Calculated properties

A neutral Mg interstitial in MgZn3Se3Te (P3m1) (32-atom cell) was studied in hybrid DFT (HSE06), where its calculated largest energy gap near the Fermi level equals 0.950 eV and its calculated occupied-unoccupied gap equals 0.950 eV.
Within HISS, Ca4NiO6 (No. 167) (remark: doubtful) is found to have a calculated largest energy gap near the Fermi level of 3.578 eV.